compound, symmetry, system, theory, result
ordered InP0.25As0.25Sb0.5, #121, -, r²SCANh, calculated VBM–CBM gap 0.46 eV
Ti2TaCu6, P6/mmm, at 6 GPa, r²SCAN, unit-cell parameter a 7.244 Å; lattice parameter c 2.529 Å; density ρ 9.506 g/cc; average nearest-neighbor distance 2.436 Å; minimum distance from Cu to its nearest neighbors 2.389 Å; longest Cu bond length in the first coordination shell 2.737 Å
MoNb10, #12, at 8 GPa, r²SCAN, longest Mo bond length in the first coordination shell 2.809 Å; volumetric change -3.993 %
BeMgP4PbSn, #82, -, r²SCAN, unit-cell parameter a 5.630 Å; lattice parameter c 11.56 Å; density ρ 4.380 g/cc; average nearest-neighbor distance 2.343 Å
CuHfSi, #194, -, rVV10, density of states within about 0.2 eV of the Fermi energy 0.369 states/eV per atom
AsBaBiO6, #149, -, LDA, calculated VBM–CBM gap 1.64 eV
Ga5Ni2RhRu2, #166, +1% uniaxial strain along [0001], r²SCAN, average lateral strain -0.294 %
K2TaBr6, Fm-3m, +2.4% uniaxial strain along [110], r²SCAN, atomic volume 32.3 Å3/atom